Calculated properties

| crystal | symmetry | case | theory | remark | result |
|---|---|---|---|---|---|
| nickel disilicide (NiSi2) | Fm-3m, cubic | freestanding (111) thin film (t = 1.86 nm), 18 atomic layers, both faces Si-terminated and cut 0.78 Å above the next Ni layer, 300 K, current along [10-1] | RPBE on rescaled r2SCAN geometries | not checked against measurements | ballistic conductance per width 13.1 G₀/nm; ballistic conductance per cross-sectional area 0.533 ×10¹⁵ S/m²; ratio to the bulk's ballistic conductance per area 0.896; ratio to the bulk's conductivity (at the same constant relaxation time) 0.649 |
| Ta | Im-3m | free-standing 0.66 nm thick (100) film, 4 atomic layers, 300 K, current along [011] | PBEsol on rescaled r2SCAN geometries | not checked against measurements | ballistic conductance per width (Fermi level shifted by -0.2 eV) 9.07 G₀/nm; ballistic conductance per width (Fermi level shifted by -0.1 eV) 8.47 G₀/nm; ballistic conductance per width (Fermi level shifted by +0.1 eV) 8.21 G₀/nm; ballistic conductance per width (Fermi level shifted by +0.2 eV) 10.3 G₀/nm |